First-principles data

formula  symmetry  system  functional  median mean free path of heat carriers [nm]  median heat-carrier speed [km/s]  median lifetime of the phonons responsible for heat conduction [ps]
Mn$_5$O$_8$  C2/m, No. 12  T = 300 K  r2SCAN+U  51  4.1  13
BaMg$_2$(AsO$_4$)$_2$  R$\bar{3}$, No. 148  T = 600 K  r²SCAN  4.0  2.6  1.4
CaAu$_2$O$_4$  I4$_1$/a, No. 88  T = 300 K  r²SCAN  71  2.5  28
ordered In$_{0.875}$Al$_{0.125}$P  F$\bar{4}$3m, No. 216  T = 600 K  r2SCAN+rVV10  190  2.3  72
AlPS$_4$  I222, No. 23  T = 300 K  r2SCAN+rVV10  21  5.0  3.8
RbCuGaF6  C2  at 300 K  r²SCAN  7.8  1.9  3.9
BaFe(SO$_4$)$_2$  P$\bar{1}$, No. 2  T = 300 K  r2SCAN+U  7.9  2.4  3.0
CrGeNbO6  P42nm  at 600 K  r2SCAN+U  15  4.1  3.3
Mg2Ge3O8  C2/m  at 600 K  r²SCAN  32  4.6  5.9
Cs$_2$AlP$_3$O$_{10}$  P2$_1$/c, No. 14  T = 300 K  r²SCAN  6.2  1.6  4.4
MgSnN2  I-42d  at 300 K  r²SCAN  270  3.9  65
Sr$_{11}$Ir$_4$O$_{24}$  I4$_1$/a, No. 88  T = 300 K  r²SCAN  32  2.6  9.8